Simulation summary

compound; case; functional; remark; reaction energy from the separated reactants to the adsorbed products [eV]
amorphous HfO2 surface bearing 6.7 OH groups per nm²; "reaction O-H* + HfCl4 → O-HfCl3* + HCl at a full inhibitor layer of CF3C2H4SH (bound by CF3C2H4SH + OH* → C3H4SF3* + H2O; 3.3 per nm²), 1.19 nm² periodic slab model"; r2SCAN+rVV10; "not checked against measurements; one patch of a glass that a learned potential made"; -0.82